DFT results

| Compound | Case | Theory | Remark | Result |
|---|---|---|---|---|
| m-hafnium(IV) oxide | La substituting for Hf complexed with a missing O atom, O site with Hf coordination number 3 and average bond distance 2.08 Å, supercell moment 1 μB for charge 0, 0 μB for charge -1 | HISS | the host also self-traps holes; such values missed their lab check | vertical luminescence energy for valence-band hole capture, initial defect charge -1 4.23 eV; vertical photoionization energy for hole emission from charge state 0 6.23 eV |
| TiCl(NH₂)₂⁻ + NH₂ channel of dissociative attachment to TiCl(NH₂)₃ in the gas phase | - | B2GP-PLYP-D3(BJ)//ωB97X-D3(BJ) | not checked against measurements; a ground state's spin is unsure | 0 K thermochemical threshold energy 3.18 eV |
| non-crystalline InGaZnO₄ | Zn atom (bonded to 4 O; 3.13 Å from the defect) at an O vacancy (charge +2; the missing O was bonded to 2 In and 1 Zn; nearest metals Zn at 2.0 Å, In at 2.1 Å, In at 2.3 Å, Zn at 2.7 Å and Zn at 3.1 Å) | r2SCAN meta-GGA | such values missed their lab check; a learned potential made the glass | ⁶⁷Zn NMR quadrupolar coupling parameter C_Q -35.5 MHz; ηQ 0.29 |
| amorphous In-Ga-Zn oxide (In:Ga:Zn = 3:1:2) | In atom (neighbours O at 2.12, 2.12 and 2.16 Å; H at 2.25 Å; nearest metal In at 3.11 Å; 1.95 Å from the defect) with the most spin in its sphere at an O vacancy holding one H (charge 0; as H on metal; the missing O was bonded to 3 In; nearest metals In at 2.0 Å, In at 2.2 Å, In at 2.4 Å, Zn at 3.4 Å and Zn at 3.5 Å) | HSE06 on r2SCAN geometries | a learned potential made the glass; it may ionize in a larger cell; this form is never the stable one in HSE06 | spin-up minus spin-down s-electron count in the atomic PAW sphere 0.250 electrons; on-site p spin magnetisation within the PAW radius 0.070 electrons; on-site d spin population (PAW sphere) -0.001 electrons |